{"formula": "wurtzite AlN", "sg": "#186", "case": "substitutional zinc impurity at the aluminum site adjacent to a substitutional hafnium impurity at the aluminum site, charge +1, spin 1/2, about Cs symmetry, nucleus: N with 3 Al at 1.85 to 1.88 Å and 1 Zn at 1.96 Å, 3.31 Å from the atom with the most spin, mean of 2 alike", "xc": "PBEsol on HSE06 geometries", "isotropic hyperfine parameter A_iso of ¹⁴N [MHz]": 1.66, "dipolar hyperfine coupling T of ¹⁴N (A∥ = A_iso + 2T) [MHz]": 3.34, "¹⁴N quadrupole coupling constant e²qQ/h [MHz]": 1.10, "local spin population from Voronoi analysis [electrons]": 0.066}